transition state for the gas-phase abstraction reaction SnCl$_{2}$ + SiCl$_{3}$ → SnCl + SiCl$_{4}$, reaction path with 2S+1 = 2 by ωB97X-D3(BJ) => length of the Sn-Cl bond being cleaved 2.64 angstrom, Sn-Cl Mayer bond order (breaking bond) 0.47, interatomic distance R(Si-Cl) of the incipient bond 2.28 angstrom, MBO(Si···Cl) for the bond being formed 0.76